## AlN (10-10) face with all top aluminum sites singly occupied by NH2 and all top nitrogen sites singly occupied by hydrogen, Al atom (in C2H8AlN2; bonded to N and C, and to 2 N of the surface) of the adsorbed product of the step N-AlEt2* + N2H4 → N-AlEt(NHNH2)* + C2H6 (earlier: AlEt3 monomer binds at N-H and loses Et as C2H6), surface concentration Γ = 1.08 nm⁻²
r2SCAN+rVV10 results
remark: the product may have lower forms
bond length Al-N: 1.85 Å
bond length Al-C: 2.00 Å
shortest bond length Al-N (to the surface): 1.93 Å
longest bond length Al-N (to the surface): 1.94 Å
height above the adsorbate-free surface's top heavy atom: 0.2 Å